First-principles data

When bismuth aluminum gallium oxide (Bi2AlGaO6) [R3, rhombohedral] is calculated with SCAN, the computed E_gap is 3.25 eV.